DFT results

[DFT-r2SCAN] Cd2(SO4)(OH)2 (C2/c, No. 15): effective hole mass parallel to b = 1.4 m_0, m_h* (8° from a) = 1.8 m_0, m_h at 8° to the (001) plane normal = 2.7 m_0